## Cu [Fm$\bar{3}$m], decohesion at a (100) layer of lithium atoms substituting for copper, Γ_Li = 3.92 nm⁻² (1 per 4 primitive 2D cells), cell charge q = 0, cleaved between atomic planes spaced by 1.79 Å
PBEsol on rescaled r²SCAN geometries results
remark: not checked against measurements
change in unrelaxed cleavage energy per Li atom with respect to the pristine crystal: -0.48 eV
ideal cleavage strength (rigid separation, estimated at the opening where the r2SCAN stress peaks): 22.0 GPa
relative change in cohesive strength vs. the pure crystal (estimated at the r2SCAN peak-stress separation): -11.7 %